Task: estimate the LAK + Landauer transport result for the Σ3 (110)/(114)[1-10] asymmetric tilt grain boundary in L12 Al3Sc (remark: the same calculation in r2SCAN missed its lab check on pure metals' clean boundaries; a lower structure may exist).
Answer: RA product 1.53 fΩ m², mean probability of electron backscattering into the (110) grain for incidence from that grain 46.4 %, mean probability of electron backscattering into the (114) grain for incidence from that grain 46.9 % and Landauer–Büttiker conductance per unit area 0.3058 ×10¹⁵ S/m²

Q: What does PBEsol + Landauer transport give for the fcc Al(111) / C54 TiSi2(001) junction (listed from the bottom up, matched at 3:1 surface cells, strained by up to 1.5%, close-packed rows parallel, with a the shortest axis and c the longest) (remark: the same calculation in r2SCAN missed its lab check on sharp joins of pure metals; an idealized interface)?
A: The RA product is 1.46 fΩ m², the mean reflection coefficient for electrons arriving from the bottom Al layer is 75.8 %, the mean electron reflection probability, upper TiSi<sub>2</sub> side is 30.5 % and the Landauer–Büttiker conductance per unit area is 0.3646 ×10¹⁵ S/m².